BaSrAg$_2$As$_2$ [P$\bar{3}$m1] by HSE06 + spin-orbit coupling -> 300 K thermoelectric power (TEP) without doping -192 μV K⁻¹, 600 K thermoelectric power (TEP) without doping 125 μV K⁻¹, 900 K thermoelectric power (TEP) without doping 124 μV K⁻¹
bismuth sulphide [R$\bar{3}$c] by r2SCAN+rVV10 (remark: without LO-TO splitting) -> ω$_{max}$(Γ) 294 cm-1